{"formula": "α-cristobalite SiO2(101) with 4.9 single silanols per nm²", "case": "band of the torsion of OH bonded to Si (mixed with the symmetric N-C stretch of CH3 bonded to N; the 2nd highest in wavenumber of 3 such; one mode per cell) at the reacting site after the step O-H* + SiMe2(NMe2)2 → O-SiMe(NMe2)2* + CH4, 1.6 nm² cell", "xc": "r²SCAN+rVV10", "remark": "the product may have lower forms", "proportion of the band due to the named motion [%]": 29}